With r²SCAN+D3(BJ)-ATM, we obtain for Ti₃Ru₄Al(100) (I4/mmm) (8.6 Å thin film) an E_vac − EF of 4.6 eV.
With GGA-PBEsol, we obtain for CsRbI₂Cl₁₂ (R3̄m) an elastic modulus C33 of 27.47 GPa, an elastic modulus C44 of 2.71 GPa, a highest phonon frequency at q = 0 for the cell used in the calculation of 275.8 1/cm, a median optical transition energy E_med of 4.036 eV, a mixing enthalpy with respect to R3̄m CsICl₆ and R3̄m RbICl₆ of -0.151 meV per atom and a Poisson's ratio (Voigt–Reuss–Hill average) of 0.308.
Calculations on neutral antisite In on the Al sublattice in InAlB₂P₄ (Pmm2) (32-atom cell, chemical potentials of the pure elements) with HSE (remark: doubtful: it includes the strain energy of another functional's geometry) yield a formation enthalpy of 1.3 eV.
Calculations on the (101) surface of AgCu4Zn5 (P4/mmm) (11.2 Å film) with PET-OMAD-S (machine-learned potential) yield a specific surface energy of 1.5 J m⁻².
Calculations on Zn substituting for Cd (site 2 of 3) in Cd5HgO6 (C2/m) (1 in 15) with GGA-PBEsol yield a ΔE_sub of -0.2 eV.
Calculations on AlB2-type yttrium diboride(101̄1) (P6/mmm) (20.5 Å thin film) with DFT-LDA (remark: doubtful: it includes the strain energy of another functional's geometry) yield a specific surface energy of 2.0 J m⁻².
With HSE06+D3(BJ), we obtain for Ti substituting for Hf in HfZr₃STe₇ (P3m1) (1 out of 4) a ΔE_sub of 0.6 eV.
Calculations on Mn₄Co₃Ni(100) (I4/mmm) (6.0 Å thin film) with GGA-PBEsol yield an E_vac − EF of 4.8 eV.
Calculations on Cu substituting for Cr in BaCrS₂ (P4/nmm) (1 out of 8) with r²SCAN yield a net magnetic moment of the simulation cell (spin only) of 3.047 Bohr magnetons and a max. atomic spin moment ms of 3.389 Bohr magnetons.
With r²SCAN+SOC, we obtain for Ir₈Cu(100) (I4/mmm) (12.1 Å thin film) (remark: doubtful: it includes the strain energy of another functional's geometry) a specific surface energy of 3.0 J m⁻².
With GGA-PBEsol, we obtain for CrMoAs₂ (Pmc2₁) a theoretical energy gap of 0.0 eV.
Calculations on the (100) surface of Sr3AsBi (Pmmn) (9.6 Å film) with DFT-LDA yield a CBM depth below vacuum of 3.8 eV.
Calculations on RhZnSb(110) (F4̄3m) (17.1 Å thin film) with r²SCAN yield a ⟨dNN⟩ of 2.586 Å, a distance between the top and bottom atomic planes of the slab of 15.22 Å and a shortest nearest-neighbor distance of 2.489 Å.
Calculations on a neutral Sr monovacancy (site 1 of 2) in Sr₄MoVO₈ (Cmmm) (28-atom cell, chemical potentials of the pure elements) with r²SCAN yield a formation enthalpy of 4.3 eV.
With GGA-PBEsol, we obtain for Ni₈P(100) (I4/mmm) (10.9 Å thin film) a specific surface energy of 2.6 J m⁻².
With r²SCAN, we obtain for the (11-20) surface of Ac2S2Te (P-3m1) (7.3 Å film) a specific surface energy of 0.7 J m⁻².